{"compound": "Nb/F-terminated diamond(100)", "method": "r2SCAN with HSE06 band edges", "remark": "this method failed its lab check", "electron barrier [eV]": 0.86, "hole barrier [eV]": 4.43}
{"compound": "interface between largely disordered Ba3Nb and ZrO2, with 4.5 interfacial O atoms per nm²", "method": "r2SCAN", "remark": "a learned potential made the glass", "work function of the parted electrode [eV]": 2.653}
{"compound": "Cmc21 SrBi2Ta2O9(100) on P-4m2 InGaP2(001) [zincblende (100)]", "method": "r2SCAN+rVV10", "work of separation [J/m²]": 1.27, "shortest distance across [Å]": 1.93, "interface dipole [eV]": 0.63}
{"compound": "substitutional Y on the Ti site at the C49-TiSi2(021)/Si(110) interface", "system": "1.19×10¹⁴ atoms/cm²", "method": "HSE06", "remark": "an idealized interface; the same calculation in r2SCAN failed its lab check", "electron barrier [eV]": 0.53, "hole barrier [eV]": 0.62}